First-principles data

- Ba1 Ga2 In2 Mg4 Sr1 [Amm2, No. 38]: r²SCAN average distance d_avg from Sr to the 16 nearest atoms 3.716 angstrom